Computed values

crystal & space group & system & theory & energy relative to the unstrained cell [meV/atom] & mean in-plane stress, positive in tension [GPa] \\
\hline
Cd2SeTe & P3m1, no. 156 & -1.6% isotropic strain within the (0001) plane & DFT (PBEsol) & 4.156 & -1.285 \\